Calculated properties

We ran r²SCAN+rVV10 on the etch step F(g) → F (on the site's own Ge), with none of the surface's bonds parted (the first reaction of F• near the Ge-Ge back bond of (*Ge)2GeF2; once the site has reacted with 1 F2) on mono-F-terminated Ge(111), one F per top-layer Ge (1.25 nm² cell) (remark: an adsorbed atom starts beneath the surface; its electronic state is in doubt) and found that its ZPE correction to the reaction energy (separated reactants → product) is 0.05 eV.